Simulation summary

At the r2SCAN+rVV10 level, defect chalcopyrite HgAl₂Te₄ shows an electron effective mass of 0.29 m_e.